DFT results

With HISS, we obtain for an ordered In<sub>0.2</sub>Ga<sub>0.8</sub>As<sub>0.2</sub>Sb<sub>0.8</sub>(010) slab (space group Cm) (6.5 Å slab) an ionization potential of 5.23 eV.
With r2SCAN, we obtain for an ordered Ba<sub>0.5</sub>Sr<sub>0.5</sub>Te(11-20) slab (space group R-3m) (9.6 Å slab) an ionization potential of 4.30 eV.
Calculations on a Cd<sub>2</sub>OS(010) slab (space group Cm) (3.9 Å slab) with r2SCAN yield an ionization potential of 6.26 eV.
Calculations on an ordered PbS<sub>0.5</sub>Se<sub>0.5</sub>(110) slab (space group I4<sub>1</sub>/amd) (10.6 Å slab) with TASK yield an ionization potential of 4.32 eV.
With HISS+SOC, we obtain for the (001) surface of PbSeO4 (space group P21/c) (3.5 Å film) an ionization potential of 8.76 eV.
Calculations on an InGa<sub>2</sub>AsSb<sub>2</sub>(100) slab (space group Imm2) (8.6 Å slab) with r2SCAN+D4 yield an ionization potential of 4.96 eV.
With r2SCAN, we obtain for the (100) surface of MgCd2S2Se (space group Imm2) (8.3 Å film) an ionization potential of 6.38 eV.
Calculations on a sheet of ordered Sn<sub>0.5</sub>Ge<sub>0.5</sub>S<sub>0.5</sub>Te<sub>0.5</sub> (space group Pm) (2L) with HISS (remark: doubtful) yield an ionization potential of 5.30 eV.
With HSE06, we obtain for the (100) surface of RuPS (space group P21/c) (16.0 Å film) an ionization potential of 5.61 eV.
With r2SCAN, we obtain for the (110) surface of Zn2OS (space group I-42d) (8.7 Å film) an ionization potential of 6.16 eV.
With PBEsol+D3, we obtain for a Ca<sub>3</sub>SiO<sub>4</sub>Br<sub>2</sub>(110) slab (space group P-1) (8.8 Å slab) an ionization potential of 5.68 eV.
Calculations on the (11-20) surface of Pb2O3 (space group R-3) (8.6 Å film) with LDA yield an ionization potential of 6.35 eV.
Calculations on a TlInF<sub>3</sub>(100) slab (space group I4/mmm) (6.5 Å slab) with vdW-DF2 yield an ionization potential of 5.51 eV.
Calculations on an ordered Mg<sub>0.5</sub>Cd<sub>0.5</sub>S<sub>0.5</sub>Se<sub>0.5</sub>(010) slab (space group Pmc2<sub>1</sub>) (14.4 Å slab) with PBEsol yield an ionization potential of 6.13 eV.
Calculations on a silver nitrate(001) slab (space group P2<sub>1</sub>2<sub>1</sub>2) (20.4 Å slab) with HSEsol yield an ionization potential of 7.73 eV.
With MS-B86bl, we obtain for a Ca<sub>2</sub>BiSb(11-20) slab (space group R3m) (4.9 Å slab) an ionization potential of 3.75 eV.
With LDA, we obtain for the (010) surface of Y3Sc2InN6 (space group Cmmm) (21.3 Å film) an ionization potential of 3.47 eV.
With HSE06+D3, we obtain for a sheet of ZrGeSeTe<sub>3</sub> (space group Cmc2<sub>1</sub>) (1L) an ionization potential of 5.24 eV.
With LDA, we obtain for the (110) surface of KVCl6 (space group F-43m) (13.6 Å film) an ionization potential of 7.31 eV.
Calculations on a ScGeTaO<sub>6</sub>(100) slab (space group P4<sub>2</sub>nm) (4.6 Å slab) with GAM yield an ionization potential of 7.75 eV.
Calculations on a sheet of ordered In<sub>0.5</sub>Ga<sub>0.5</sub>Te (space group P-3m1) (1L) with MS-B86bl (remark: doubtful) yield an ionization potential of 5.37 eV.
Calculations on a trirutile nickel tantalate(100) slab (9.5 Å slab) with r2SCAN+rVV10 yield an ionization potential of 7.47 eV.
Calculations on the (001) surface of LiMgCl2Br (space group P21/m) (9.0 Å film) with AM05 yield an ionization potential of 7.61 eV.
Calculations on the (110) surface of HfS (space group I41md) (17.9 Å film) with r2SCAN+D3(BJ) yield an ionization potential of 2.88 eV.